First-principles data

| crystal | case | functional | remark | result |
|---|---|---|---|---|
| (0001) surface of β-Si3N4 with 6.0 OH and 6.0 NH groups per square nanometre | reaction O-H* + HfCl4 → O-HfCl3* + HCl, 1.50 nm² periodic slab, gas held at 10 Pa | transition-state theory on HSE06-D3(BJ)//r²SCAN+rVV10 | r2SCAN+rVV10 missed its lab check on sticking probabilities; a lower path may exist; includes a surface proton's move; the slab has a lower form | Arrhenius parameter E_a for the rate constant from the adsorbed state at 250 °C 1.63 eV; log10(k/s⁻¹) from the adsorbed state at 250 °C -3.4 |
| bare copper(111) | reaction Zr(NMe2)4 → C8H23N4Zr* + H* (by C-H scission; Zr(NMe2)4 = tetrakis(dimethylamido)zirconium), 0.88 nm² periodic slab, gas held at 10 Pa | transition-state theory on optB88-vdW//r²SCAN+rVV10 | r2SCAN+rVV10 missed its lab check on sticking probabilities; crowded by its periodic images; with estimated vibrations | Arrhenius parameter E_a for the rate constant from the adsorbed state at 250 °C 0.68 eV; log10(k/s⁻¹) from the adsorbed state at 250 °C 7.7; lg(k_rev/s⁻¹), T = 250 °C 11.5; log10 of the probability of reaction per gas-surface collision at 250 °C -0.1 |
| Si(100)-(2×1):H with one H per dimer atom | reaction Si-H* + HfCp(NMe2)3 → Si-Hf(C5H5)(NMe2)2* + HNMe2 (HfCp(NMe2)3 = (cyclopentadienyl)tris(dimethylamido)hafnium), 1.18 nm² periodic slab, gas held at 10 Pa | transition-state theory on HSE06-D3(BJ)//r²SCAN+rVV10 | r2SCAN+rVV10 missed its lab check on sticking probabilities | Arrhenius parameter E_a for the rate constant from the adsorbed state at 250 °C 0.54 eV; log10(k/s⁻¹) from the adsorbed state at 250 °C 7.6; lg(k_rev/s⁻¹), T = 250 °C 11.1; log10 of the probability of reaction per gas-surface collision at 250 °C -4.6 |
| a-SiO2 with a surface OH coverage of 4.1 per nm² | reaction O-H* + MoO2Cl2 → O-MoO2Cl* + HCl at a full inhibitor layer of dichlorodimethylsilane (bound by SiMe2Cl2 + H* → SiC2H6Cl* + HCl; 2.8 per nm²), less one molecule per cell,, 1.45 nm² periodic slab, gas held at 10 Pa | transition-state theory on r²SCAN+rVV10 | not checked against measurements; one patch of a glass that a learned potential made; the slab has a lower form; with estimated vibrations | Arrhenius parameter E_a for the rate constant from the adsorbed state at 400 °C 0.93 eV; log10 of the pre-exponential factor for the reaction from the adsorbed state in s⁻¹ at 400 °C 13.2; log10(k/s⁻¹) from the adsorbed state at 400 °C 6.3; lg(k_rev/s⁻¹), T = 400 °C 9.5; log10 of the probability of reaction per gas-surface collision at 400 °C -6.1 |
| clean NiSi(010) facet (space group No. 62 in the Pnma setting, shortest lattice vector b) | reaction MoOCl4 → MoOCl3* + Cl*, 1.13 nm² periodic slab, gas held at 10 Pa | transition-state theory on rev-vdW-DF2//r²SCAN+rVV10 | this method missed its lab check on sticking probabilities; a structure isn't fully relaxed; the path was followed in a higher electronic state; the slab has a lower form | Arrhenius parameter E_a for the rate constant from the adsorbed state at 250 °C 0.05 eV; log10(k/s⁻¹) from the adsorbed state at 250 °C 11.8; lg(k_rev/s⁻¹), T = 250 °C 7.3; log₁₀ of the forward reaction rate per surface site (s⁻¹) at 250 °C, back reaction ignored 4.2 |
| Cu2O(100) model of the Cu native oxide, with 5.6 bridging OH sites per nm² | reaction C2H3O2* + H2O → AcOH + OH* at a full inhibitor layer of acetic acid (bound by AcOH + OH* → C2H3O2* + H2O; 5.6 per nm²), 1.43 nm² periodic slab, gas held at 10 Pa | transition-state theory on r²SCAN+rVV10 | this method missed its lab check on layers' densities and losses; the reference surface relaxed to a lower form; the top comes before the co-reactant splits | Arrhenius parameter E_a for the rate constant from the adsorbed state at 250 °C 0.79 eV; log10 of the pre-exponential factor for the reaction from the adsorbed state in s⁻¹ at 250 °C 12.4; log10(k/s⁻¹) from the adsorbed state at 250 °C 4.8; lg(k_rev/s⁻¹), T = 250 °C 4.0; log10 of the probability of reaction per gas-surface collision at 250 °C -8.1 |
| a-Ta2O5 with a surface OH coverage of 4.7 per nm² | reaction [C2H5O]* + Hf(NMe2)4 → NMe2* + [C2H5O]Hf(NMe2)3 (Hf(NMe2)4 = tetrakis(dimethylamido)hafnium) at a full inhibitor layer of ethanol (bound by EtOH + OH* → C2H5O* + H2O; 4.7 per nm²), 1.27 nm² periodic slab, gas held at 10 Pa | transition-state theory on optB88-vdW//r²SCAN+rVV10 | not checked against measurements; from a constrained structure, not a true saddle; one patch of a glass that a learned potential made; the products lie above the transition state; the slab has a lower form; with estimated vibrations | Arrhenius parameter E_a for the rate constant from the adsorbed state at 250 °C 0.88 eV; log10(k/s⁻¹) from the adsorbed state at 250 °C 4.6; log10 of the probability of reaction per gas-surface collision at 250 °C -7.6 |
| bare tungsten(110) | reaction Hf(NMe2)4 → C8H23HfN4* + H* (by C-H scission; Hf(NMe2)4 = tetrakis(dimethylamido)hafnium) at a full inhibitor layer of hexanethiol (bound by HexSH → C6H13S* + ½ H2; 6.1 per nm²), 1.48 nm² periodic slab, gas held at 10 Pa | transition-state theory on rev-vdW-DF2//r²SCAN+rVV10 | not checked against measurements; from a constrained structure, not a true saddle; the inhibitors move aside, over an unknown barrier; with estimated vibrations | Arrhenius parameter E_a for the rate constant from the adsorbed state at 250 °C 10.87 eV; log10(k/s⁻¹) from the adsorbed state at 250 °C -96.2; log10 of the probability of reaction per gas-surface collision at 250 °C -113.2 |
| a-HfO2 with a surface OH coverage of 6.7 per nm² | reaction Hf(NEtMe)4 → HfC12H32N4(H)* (in which the surface's O-H bond parts, with what it took from the surface in brackets; Hf(NEtMe)4 = tetrakis(ethylmethylamido)hafnium) at a full inhibitor layer of aniline (bound by aniline + OH* → C6H6N* + H2O; 4.2 per nm²), less one molecule per cell,, 1.19 nm² periodic slab, gas held at 10 Pa | transition-state theory on HSE06-D3(BJ)//r²SCAN+rVV10 | not checked against measurements; crowded by its periodic images; one patch of a glass that a learned potential made; with estimated vibrations | Arrhenius parameter E_a for the rate constant from the adsorbed state at 250 °C 0.24 eV; log10(k/s⁻¹) from the adsorbed state at 250 °C 8.7; log₁₀ of the forward reaction rate per surface site (s⁻¹) at 250 °C, back reaction ignored 1.2 |
| a-Al2O3 with a surface OH coverage of 7.2 per nm² | reaction O-H* + WF6 → O-WF5* + HF at a full inhibitor layer of acetic acid (bound by AcOH + OH* → C2H3O2* + H2O; 5.4 per nm²), less one molecule per cell,, 1.11 nm² periodic slab, gas held at 10 Pa | transition-state theory on HSE06-D3(BJ)//r²SCAN+rVV10 | not checked against measurements; one patch of a glass that a learned potential made; the reference layer relaxed to a lower form; the slab has a lower form; with estimated vibrations | Arrhenius parameter E_a for the rate constant from the adsorbed state at 400 °C 1.83 eV; log10(k/s⁻¹) from the adsorbed state at 400 °C -2.7; lg(k_rev/s⁻¹), T = 400 °C 7.2; log10 of the probability of reaction per gas-surface collision at 400 °C -14.9 |
| TiN (100), bare | reaction Mo(NtBu)2(NMe2)2 → Mo(NtBu)2(NMe2)* + NMe2* (Mo(NtBu)2(NMe2)2 = bis(tert-butylimido)bis(dimethylamido)molybdenum) at a full inhibitor layer of butylphosphonic acid (bound by BuPO3H2 → PC4H10O3* + ½ H2; 5.6 per nm²), 1.78 nm² periodic slab, gas held at 10 Pa | transition-state theory on rev-vdW-DF2//r²SCAN+rVV10 | not checked against measurements; a surface atom is drawn up, over an unknown barrier; from a constrained structure, not a true saddle; its electronic state is in doubt; the inhibitors move aside, over an unknown barrier; with estimated vibrations | Arrhenius parameter E_a for the rate constant from the adsorbed state at 250 °C 9.64 eV; log10(k/s⁻¹) from the adsorbed state at 250 °C -84.3; log10 of the probability of reaction per gas-surface collision at 250 °C -100.1 |
| bare platinum(111) | reaction MoOF4 → MoF4* + O*, 1.07 nm² periodic slab, gas held at 10 Pa | transition-state theory on rev-vdW-DF2//r²SCAN+rVV10 | this method missed its lab check on sticking probabilities; its electronic state is in doubt; with estimated vibrations | Arrhenius parameter E_a for the rate constant from the adsorbed state at 250 °C 1.34 eV; log10(k/s⁻¹) from the adsorbed state at 250 °C -0.8; lg(k_rev/s⁻¹), T = 250 °C 5.9; log₁₀ of the forward reaction rate per surface site (s⁻¹) at 250 °C, back reaction ignored -9.8 |